When Nb replacing W (Nb_{W}) in tetragonal tungstic oxide (No. 129) (-1% (001) epitaxial strain, dopant fraction 1/8) is calculated with PET-OMAD-S (machine-learned potential), the substitution energy E_sub is -0.07 eV.